| compound | space group | case | method | cell volume per atom [Å³/atom] |
|---|---|---|---|---|
| Hf2Au2InGa | R3m | (2,2) superlattice | DFT (r2SCAN) | 21.0 |